First-principles data

C11b Ni2Ta (-1% [110] uniaxial strain) was studied in PBEsol, where its D(E) averaged from about 0.2 eV below to about 0.2 eV above E_F equals 0.441 states/eV per atom, its mean carrier speed at the Fermi energy equals 4.181 10⁵ m/s, its direction-averaged Drude plasma frequency equals 4.279 eV, its direction-averaged resistivity scaling figure of merit (ρ_0λ) equals 12.72 10⁻¹⁶ Ω m², its elastic strain energy equals 1.487 meV atom⁻¹ and its uniaxial stress (+ tensile, − compressive) equals -3.674 GPa. Within WC, Cd3Pd2 (P-3m1, no. 164) is found to have a D(E) averaged from about 0.2 eV below to about 0.2 eV above E_F of 0.380 states/eV per atom. CdO (Fm-3m, no. 225) (+2.4% [111] uniaxial strain) was studied in PBE+D3(BJ), where its D(E) averaged from about 0.2 eV below to about 0.2 eV above E_F equals 0.041 states/eV per atom. Within PBE, AlRuTaTi (P4mm, no. 99) is found to have a D(E) averaged from about 0.2 eV below to about 0.2 eV above E_F of 1.135 states/eV per atom and a mean carrier speed at the Fermi energy of 2.434 10⁵ m/s. Within r2SCAN, Ta3W (P4/mmm, no. 123) is found to have a D(E) averaged from about 0.2 eV below to about 0.2 eV above E_F of 1.024 states/eV per atom, a mean carrier speed at the Fermi energy of 5.777 10⁵ m/s, a direction-averaged Drude plasma frequency of 7.825 eV, an intraband plasma energy for polarisation parallel to the basal plane of 8.043 eV, a free-carrier plasma energy in the c direction of 7.368 eV and a direction-averaged resistivity scaling figure of merit (ρ_0λ) of 5.435 10⁻¹⁶ Ω m². Within vdW-DF-C09, osbornite (TiN) is found to have a D(E) averaged from about 0.2 eV below to about 0.2 eV above E_F of 0.407 states/eV per atom and a mean carrier speed at the Fermi energy of 7.281 10⁵ m/s. rhombohedral Sb (R-3m) (+1% biaxial strain in the (10-10) plane) was studied in r2SCAN (remark: doubtful), where its D(E) averaged from about 0.2 eV below to about 0.2 eV above E_F equals 0.058 states/eV per atom and its direction-averaged Drude plasma frequency equals 1.760 eV. Within PBE, Be (P63/mmc, no. 194) (at 5 gigapascals) is found to have a D(E) averaged from about 0.2 eV below to about 0.2 eV above E_F of 0.049 states/eV per atom. Within PBEsol, RuWGe2 (Fm-3m, no. 225) is found to have a D(E) averaged from about 0.2 eV below to about 0.2 eV above E_F of 1.112 states/eV per atom, a mean carrier speed at the Fermi energy of 3.559 10⁵ m/s, an isotropic shear modulus μ (Hill approximation) of 47.06 GPa, a Young's modulus (Voigt–Reuss–Hill average) of 132.0 GPa, a C11 of 332.7 GPa and a C12 of 170.2 GPa. Within PBEsol, Al2RhNi (P4/mmm, no. 123) (using the TiRhAl2 cell parameters) is found to have a D(E) averaged from about 0.2 eV below to about 0.2 eV above E_F of 0.370 states/eV per atom, a mean carrier speed at the Fermi energy of 7.198 10⁵ m/s, a largest atomic spin magnetic moment of 0.000 μ_B, a direction-averaged Drude plasma frequency of 6.205 eV, an intraband plasma energy for polarisation parallel to the basal plane of 5.060 eV and a free-carrier plasma energy in the c direction of 8.018 eV. Within r2SCAN, ZrAlC2 (R-3m, no. 166) (using the HfZrC2 cell parameters) is found to have a D(E) averaged from about 0.2 eV below to about 0.2 eV above E_F of 0.551 states/eV per atom, a mean carrier speed at the Fermi energy of 4.510 10⁵ m/s, a direction-averaged Drude plasma frequency of 5.312 eV, an intraband plasma energy for polarisation parallel to the basal plane of 5.650 eV, a free-carrier plasma energy in the c direction of 4.561 eV and a direction-averaged resistivity scaling figure of merit (ρ_0λ) of 9.200 10⁻¹⁶ Ω m². Ni2LaB2C (I4/mmm, no. 139) was studied in PBE, where its D(E) averaged from about 0.2 eV below to about 0.2 eV above E_F equals 0.389 states/eV per atom.